When a substitutional W impurity at the Ta site (W_Ta) (site 2 of 3) in monoclinic NbTa₆N₇ (space group Pm, #6) (substituted fraction x = 1/12) is calculated with r²SCAN+rVV10+SOC, the electronic density of states near the Fermi level (within about 0.4 eV) is 0.101 states/eV per atom.
We ran DFT (PBEsol) on a (100) slab of orthorhombic AlAuLa (space group Imm2, #44) (d_slab = 6.9 Å) and found that its WF is 3.53 eV.
When a neutral Os monovacancy (V_Os) in trigonal OsHfP (space group P31m, #157) (27-atom host supercell, chemical potentials taken from the elemental phases) is calculated with DFT (r2SCAN), the defect formation enthalpy ΔH_f is 0.73 eV.
We ran DFT (r2SCAN) on a neutral Sr monovacancy (V_Sr) (site 2 of 3) in tetragonal Fe₄CaSr₃O₁₂ (space group P4/mmm, #123) (cell size N_atoms = 40) and found that its electronic density of states near the Fermi level (within about 0.4 eV) is 0.191 states/eV per atom, its spin polarization around the Fermi energy is -9.27 % and its largest local spin magnetic moment μ_spin is 3.145 Bohr magnetons.
When the (10-10) surface of TiCu2 (space group P63/mmc) (8.3 Å film) is calculated with HSE12, the WF is 3.64 eV.
When Hf substituting for Ni in NiO (space group R-3m) (1 in 14) is calculated with mBEEF (remark: doubtful: the moment doesn't fit the electron count, so bands are partly filled on this k-mesh), the total spin moment m_s of the cell is 1.576 Bohr magnetons and the largest local spin magnetic moment μ_spin is 1.528 Bohr magnetons.
We ran hybrid DFT (HSE06) on rhombohedral BiSrO₃ (space group R3, #146) (remark: doubtful) and found that its electron band mass is 3.95 m_0.
We ran hybrid DFT (HSE06) on a (11-20) slab of trigonal AgScTe₂ (space group P-3m1, #164) (d_slab = 10.4 Å) and found that its theoretical electronic band gap is 1.43 eV.
When trigonal Ni₈Co₃Fe (space group P-31m, #162) is calculated with HSEsol, the electronic density of states near the Fermi level (within about 0.4 eV) is 0.385 states/eV per atom, the spin polarization around the Fermi energy is -46.08 % and the largest local spin magnetic moment μ_spin is 3.376 Bohr magnetons.
We ran PBEsol+DMFT on hexagonal MoWTa₂P₄ (space group P-6m2, #187) and found that its maximum long-time d-shell magnetic moment in the paramagnetic phase is 0.069 Bohr magnetons and its max. d-shell μ_inst is 1.735 Bohr magnetons.
When a substitutional Au impurity at the Pd site (Au_Pd) (next to 4 Pd and 8 Pt) in monoclinic Pd₃Pt₄Ir (space group C2/m, #12) (substituted fraction x = 1/12) is calculated with DFT (r2SCAN), the cell parameter a is 5.527 Å, the lattice constant b is 5.522 Å, the c-axis length is 8.358 Å, the average distance from the dopant site to its 12 nearest neighbors is 2.806 Å and the ΔV_atom/V_atom is 0.533 %.
We ran DFT (PBEsol) on a neutral Ba monovacancy (V_Ba) in tetragonal SnAl₄Ag₃Ba₂ (space group P-4m2, #115) (cell size N_atoms = 30) (remark: doubtful: it relaxed to a cell whose proportions differ from the given one's by over 8%) and found that its electronic density of states near the Fermi level (within about 0.4 eV) is 0.544 states/eV per atom.
When triclinic MnCsTe₂ (space group P-1, #2) is calculated with PBEsol+DMFT, the maximum long-time d-shell magnetic moment in the paramagnetic phase is 4.325 Bohr magnetons and the max. d-shell μ_inst is 4.407 Bohr magnetons.
When tetragonal Rh₄CrTi₅ (space group P4/mmm, #123) is calculated with PET-OMat-S (machine-learned potential), the volume is 14.7 Å³ per atom.
We ran hybrid DFT (HSE06) on a neutral Al antisite on the Mo site (Al_Mo) in cubic Al₁₂Mo (space group Im-3, #204) (52-atom supercell, Mo-rich conditions) (remark: doubtful: it includes the strain energy of another functional's geometry) and found that its defect formation enthalpy ΔH_f is 2.56 eV.
When the (100) surface of BaZnIn3 (space group I4mm) (4.7 Å film) is calculated with DFT (PBEsol), the γ_surf is 0.72 J m⁻².
When a substitutional Ga impurity at the Sn site (Ga_Sn) in a sheet of Sn₂MoHfSe₈ (substituted fraction x = 1/6) is calculated with DFT (r2SCAN) (remark: doubtful: the cells may differ in a second way, such as a distortion that only some of them made, so their differences needn't come from the stated change), the substitutional energy is -0.10 eV.
When a nanosheet of tetragonal Ti₂SiAsTe₂ (space group P-4m2, #115) (layer number N = 1) is calculated with HSE06+D3(BJ) (remark: doubtful), the WF is 4.76 eV.
We ran DFT (r2SCAN) on a (100) slab of tetragonal In₂La₄O (space group I4/mmm, #139) (d_slab = 9.8 Å) and found that its mean NN distance is 2.843 Å, its film thickness (nucleus to nucleus) is 7.992 Å and its smallest interatomic separation is 2.442 Å.
When a (010) slab of orthorhombic SnSiO₄ (space group Cmmm, #65) (d_slab = 9.7 Å) is calculated with HSE06@PBE, the theoretical electronic band gap is 3.19 eV.
When a (100) slab of tetragonal Cu₃Ge (tricopper germanide) (space group I4/mmm, #139) (d_slab = 14.7 Å) is calculated with DFT (PBEsol), the WF is 4.75 eV. As measured, Cu3Ge (Pmmn) has a work function of 4.47 eV (epitaxial film on sapphire, average value, Kelvin probe force microscopy).
We ran DFT (r2SCAN) on monoclinic Ta₂SrBaN₂O₄ (space group Cm, #8) (remark: doubtful: the cell and its end members may not have kept one structure) and found that its mixing energy relative to SrTaNO₂ and BaTaNO₂ in the Ima2 structure is 8.941 meV per atom.
When a (100) slab of orthorhombic Sb₄SeTe₅ (space group Imm2, #44) (d_slab = 6.5 Å) is calculated with DFT (r2SCAN), the γ_surf is 0.18 J m⁻².
When a (001) slab of cryolite-type sodium hexafluoroscandate (d_slab = 16.2 Å) is calculated with HISS, the theoretical electronic band gap is 9.26 eV.
When Co4Fe4Pd3PtNi4 (space group C2/m) is calculated with BEEF-vdW (remark: doubtful: it includes the strain energy of another functional's geometry), the mixing energy relative to CoFePdNi and CoFePtNi in the P2/m structure is -0.300 meV per atom.
When a substitutional As impurity at the Ga site (As_Ga) in chalcopyrite copper gallium ditelluride (substituted fraction x = 1/8) is calculated with DFT (PBEsol), the substitutional energy is 1.66 eV.
When a substitutional Sb impurity at the Cr site (Sb_Cr) in L12 Pt₃Cr (substituted fraction x = 1/8) is calculated with optB86b-vdW (remark: doubtful: it includes the strain energy of another functional's geometry), the substitutional energy is 0.54 eV.
We ran DFT (PBEsol) on a neutral Hf vacancy in HfFePtAl (space group F-43m) (32-atom cell, from the pure elements) and found that its defect formation enthalpy ΔH_f is 3.17 eV.
We ran DFT (PBEsol) on a (100)-oriented slab of NiPt₂Co (~9 Å slab cut parallel to {110} of the tetragonal parent structure, with Sn occupying the outermost Pt sites) and found that its theoretical electronic band gap is 0.00 eV.
We ran hybrid DFT (HSE06) on triclinic Cu₂ZnSiSe₄ (copper zinc silicon selenide) (space group P1, #1) and found that its crystal density is 5.172 g cm⁻³, its mean NN distance is 2.342 Å, its cell parameter a is 6.795 Å, its lattice constant b is 6.801 Å, its c-axis length is 7.889 Å and its average distance between Se and its 4 nearest neighbours is 2.412 Å. Experiment gives Cu2ZnSiSe4 (Pmn21) a density of 5.25 g/cm³.
We ran DFT (r2SCAN) on hexagonal Ni₃Mg₂As (space group P6₃/mmc, #194) and found that its ΔE_f is -0.39 eV per atom.
We ran HSEsol on a neutral Bi monovacancy (V_Bi) (5-fold site) in tetragonal Bi₃GaHf₂ (space group P-4m2, #115) (cell size N_atoms = 24) and found that its electronic density of states near the Fermi level (within about 0.4 eV) is 0.387 states/eV per atom.